Calculated properties

SrPd2AsP in I4mm, #107, neutral Sr self-interstitial, 25-atom cell, from the pure elements / DFT (PBEsol) / formation enthalpy: 3.5 eV
GeSb2Se4, neutral Ge vacancy in a sheet, 28-atom cell, from the pure elements / rev-vdW-DF2 (remark: doubtful) / formation enthalpy: 1.6 eV